Computed values

compound  space group  method  result
CaO4Y2  Pnma, No. 62  r²SCAN  mean on-site interatomic force constant (IFC) for Ca 100 N/m; mean on-site interatomic force constant (IFC) for Y 258 N/m; mean on-site interatomic force constant (IFC) for O 148 N/m
Pb2(SeO4)F2  C2/c  r²SCAN  mean vibrational wavenumber of the Pb sublattice 72 cm⁻¹; mean vibrational wavenumber of the Se sublattice 328 cm⁻¹; mean vibrational wavenumber of the O sublattice 419 cm⁻¹; mean vibrational wavenumber of the F sublattice 200 cm⁻¹